First-principles data

## Si(100)-(2×1), with one H on each dimer atom, reaction Si-H* + HfCp(OMe)3 → Si-OMe* + HfH(C5H5)(OMe)2 (HfCp(OMe)3 = (cyclopentadienyl)trimethoxohafnium), 1.18 nm² cell, gas at 10 Pa
transition-state theory on HSE06-D3(BJ)//r2SCAN+rVV10 results
remark: not checked against measurements
kB T² d ln k_des/dT for the gaseous product at 250 °C: 0.77 eV
common logarithm of k_des in s⁻¹ for the volatile product at 250 °C: 11.8

## amorphous InGaZnO4 of low density (5.24 g/cm³), O atom (bonded to 2 In and 1 Ga at 1.87 to 2.13 Å), defect-free, quenched sample 7
DFT-r2SCAN results
remark: such values missed their lab check; a learned potential made the glass
oxygen-17 quadrupolar coupling C_Q: 3.44 MHz
electric-field-gradient (EFG) asymmetry η: 0.46

## cubic cobalt disilicide in Fm-3m, freestanding 0.75-nm-thick (110)-oriented thin film, 4 layers of atoms, upper face decorated with ordered hydrogen adatoms (5 nm⁻²), J ∥ [1-10], T = 300 K, decomposed by projected weight in spheres around the atoms
DFT-r2SCAN results
ballistic conductance fraction on the H adatoms: 0.3 %
relative contribution of atomic layer 1 from the top (cobalt and silicon) to the ballistic conductance: 25.5 %
relative contribution of atomic layer 2 from the top (cobalt and silicon) to the ballistic conductance: 19.4 %
relative contribution of atomic layer 3 from the top (cobalt and silicon) to the ballistic conductance: 20.7 %
relative contribution of atomic layer 4 from the top (cobalt and silicon) to the ballistic conductance: 34.1 %

## one He atom on free-standing pristine monolayer 1H-MoS2, in its physisorption well
r2SCAN+rVV10 results
d⊥ from the sheet midplane: 4.80 Å
Bader effective charge of He: 0.00 e
shortest distance between the guest He and the S atoms of the sheet: 3.69 Å
maximal single-atom displacement in the host sheet: 0.00 Å
net spin moment: 0.00 μ_B

## one Al atom on suspended single-layer 1T-PtS2 with a closest-spaced pair of V_S, one per face, in its adsorbed configuration
r2SCAN+rVV10 results
remark: this method missed its lab check
normal distance to the central plane of the 2D layer: 0.97 Å

## missing O atom near the interface of a Si4O5N2 film on Si(001), 0.3 Å into the amorphous Si4O5N2 from interface 1, total charge 0, reaction: Si-Si + H2O → Si-OH + H-Si
RPBE results
remark: one path at one site in one model; an end point may not be fully relaxed; more than one step, with one saddle converged; the path dips below its end; not checked against measurements
activation energy of the reverse reaction: 0.81 eV

## cubic ruthenium aluminide in Pm-3m, Ge dissolved, rich limits from the elemental reference phases or the onset of spontaneous vacancy formation, neglecting secondary compound phases
RPBE on r2SCAN geometries results
remark: the same calculation in r2SCAN missed its lab check; this route is in doubt
equilibrium Ea for Ru-vacancy-assisted diffusion from the ground-state site, Ru-rich: 4.92 eV
equilibrium activation energy for diffusion by the Al vacancy mechanism, relative to its most stable site (Ru-rich limit): 5.07 eV
equilibrium activation energy for diffusion by the Ru vacancy mechanism, relative to its most stable site (Al-rich limit): 1.95 eV
equilibrium Ea for Al-vacancy-assisted diffusion from the ground-state site, Al-rich: 7.18 eV

## free pair of neutral oxygen and gold atoms, lowest electronic state found, interaction energy divided by the bare nuclear Coulomb repulsion
scalar-relativistic r2SCAN results
remark: not checked against measurements
screening function of the repulsive pair potential at 1.8 Å: -0.000512

## β-Si3N4(0001) with NH2 and NH coverages of 6.0 and 6.0 nm⁻², band of the rock of CH3 bonded to Si (the highest in wavenumber of 3 such; 3 modes per cell) at the reacting site after the step N-H* + SiMe3Cl → N-SiMe3* + HCl, lateral cell size 1.5 nm²
DFT-PBEsol results
remark: not checked against measurements; the product may have lower forms
IR intensity per cell with the field normal to the surface: 23 km/mol

## monoclinic HfO2 in P21/c, Ti on Hf's site, net spin 0 μB at charge 0 and 1 μB at charge -1
DFT-r2SCAN results
total mass-weighted distortion ΔQ (0/-1): 1.51 amu^½ Å
largest atomic displacement between the 0 and -1 charge states: 0.13 Å

## α-aluminum fluoride, substitutional boron impurity at the aluminum site
r2SCAN with HSE06 band edges + a polaron self-interaction correction results
remark: such peaks were too low in GaN
photoluminescence peak energy for radiative recombination of a conduction-band electron with the defect in charge state +1: 4.65 eV

## amorphous Al2O3 with 7.2 F/nm², reaction Al* + 3 F* + Hacac(g) → Al vacancy + AlF2(acac)(g) + HF(g) at a top Al atom (originally bonded to 2 O and 2 F), lateral cell area of 1.11 nm²
HSE06-D3(BJ)//r2SCAN+rVV10 results
remark: r2SCAN+rVV10 missed its lab check on which materials etch; one patch of a glass that a learned potential made; the surface is metastable, as it has a lower form
overall reaction energy, normalised to the number of atoms removed: 2.02 eV

## monoclinic Ta3Li2N5 in C2/m, r2SCAN-optimized geometry with lattice parameters b < c < a
r2SCAN + spin-orbit coupling + Boltzmann transport with a constant mean free path results
remark: the same calculation in r2SCAN missed its lab check; so anisotropic that a polycrystal's value can lie far from the mean
directionally averaged low-field Hall coefficient R0 at T = 295 K: -5.25 ×10⁻¹⁰ m³/C

## α-titanium in P63/mmc, substitutional iridium
DFT-PBEsol results
remark: this method missed its lab check
hydrostatic strain-induced shift in formation energy at ΔV/V = -1.5%: -53 meV
hydrostatic strain-induced shift in formation energy at ΔV/V = +1.5%: 51 meV
strain-induced change in formation energy, (001) biaxial strain of -2%: -83 meV
strain-induced change in formation energy, (001) biaxial strain of +2%: 26 meV
formation enthalpy change with uniaxial loading along [100] to -1% strain, for the preferred defect orientation: -56 meV
formation enthalpy change with uniaxial loading along [100] to +1% strain, for the preferred defect orientation: -71 meV

## Co/Si-terminated CoSi(100) with one Si atom 4.4 Å below the surface replaced by Ta
BEEF-vdW on rescaled rev-vdW-DF2 geometries results
remark: the same calculation in rev-vdW-DF2 missed its lab check on pure metals; the clean slab may be magnetic
E_sub (Ta replacing Si, solid Ta and Si as references): 1.31 eV

## ZrO2 in the polar orthorhombic Pca2_1 structure with Y replacing 6.25% and Gd replacing 6.25% of the cations, charge-balanced by vacancies on 3.12% of the O sites, cell and ions relaxed to zero stress, single Zr28Y2Gd2O62 SQS cell, single-domain state, 1 along the long axis, 3 along P measured from the fluorite phase
DFT-r2SCAN results
remark: not checked against measurements; a more distorted form of the stress-free polar phase is lower
e33 piezoelectric coefficient: -0.83 C/m2
e31 piezoelectric coefficient: -0.52 C/m2
e32 piezoelectric coefficient: -1.15 C/m2
e15 piezoelectric coefficient: -0.02 C/m2
e24 piezoelectric coefficient: 0.79 C/m2

## free pair of neutral arsenic and silver atoms, minimum-energy electronic state among those found
scalar-relativistic r2SCAN results
remark: the basis may hold a barely bound electron too tightly
highest occupied molecular orbital (HOMO) energy at r = 0.35 Å: -0.41 eV

## reaction Ru(cymene)(tmm)* → Ru(CH2C(CH)CH2)(cymene)* + H* on Ru(0001), cymene: p-cymene, tmm: trimethylenemethane
harmonic transition-state theory on RPBE//rev-vdW-DF2 results
remark: the path may rise further; only an estimate, as no saddle converged; the reactant is unbound in this method, so this means little
log10 of the rate constant of the forward reaction in s⁻¹ at 200 °C: 13.0
log10 of the rate constant of the forward reaction in s⁻¹ at 300 °C: 13.1
log10 of the rate constant of the forward reaction in s⁻¹ at 400 °C: 13.1

## a-Ta3N5, reaction Ta-N + H2O → Ta-OH + H-N of one molecule with one Ta-N bond, for cleavage of one 1.93 Å bond chosen for its low transition- and final-state energies, with attack on Ta bound to 6 N and the leaving N bridging 2 Ta at 145°
PBE0-D3(BJ) on r2SCAN+rVV10 geometries results
remark: not checked against measurements; a learned potential made the glass; other bonds change too; the search is unsure in glasses with a metal
ΔE(free molecule + empty glass → pre-reaction complex): -0.50 eV

## non-crystalline Ga-Zn oxide of metal composition Ga:Zn = 2:1, O atom (bonded to 3 Ga at 1.86 to 1.90 Å), melt-quench model no. 1, without defects
DFT-r2SCAN results
remark: such values missed their lab check; a learned potential made the glass
oxygen-17 quadrupolar coupling C_Q: 4.94 MHz
electric-field-gradient (EFG) asymmetry η: 0.80

## SiGe (F-43m) with 6.25% of the Si atoms replaced by Sb (1.5×10²¹ cm⁻³), ordered alloy, neutral dopants in a periodic supercell, undoped r2SCAN lattice parameters, without SOC
TASK on r2SCAN geometries results
remark: the same calculation in HSE06 missed its lab check
rigid-band conductivity effective mass of the pure host at the same free-electron density: 0.383 m_e
unscreened plasmon energy of the undoped host at matched electron density in the rigid-band approximation (RBA): 2.30 eV

## non-crystalline Ga-Zn oxide of metal composition Ga:Zn = 5:1, O atom (bonded to 2 Ga and 1 Zn; 2.88 Å from the defect) at interstitial H (charge -1; as H on metal; nearest metals Ga at 1.5 Å, Ga at 2.0 Å, Ga at 3.2 Å, Zn at 3.3 Å and Ga at 3.6 Å)
DFT-r2SCAN results
remark: not checked against measurements; a learned potential made the glass; usually not the lowest form at this charge; includes a lasting rearrangement of the glass; without the cell's charged background, about 0.2 eV higher per unit of positive charge; with the core hole its sign may differ
initial-state O 1s binding energy relative to the average for oxygen in the defect-free film: -0.11 eV
initial-state O 1s core-level binding energy shift relative to the same atom in the defect-free structure: -0.21 eV

## bare Cu(111), N atom (bonded to 2 F, and to 2 Cu of the surface) of intact adsorbed NF2, coverage 1.14 per nm²
r2SCAN on r2SCAN+rVV10 geometries results
Bader charge on N in the ground state: 0.07 e
Q_Bader of N (final state, incl. core-hole charge): -0.11 e
Bader electron gain ΔN of the adsorbate in response to core ionization (overestimates the transferred charge): 0.88

## gaseous AsOCl3, name: trichlorooxoarsenic
ωB97X-D3(BJ) results
net atomic charge of arsenic in the Hirshfeld scheme: 0.51 e
net atomic charge of oxygen in the Hirshfeld scheme: -0.38 e
net charge on each Cl atom from Hirshfeld population analysis: -0.04 e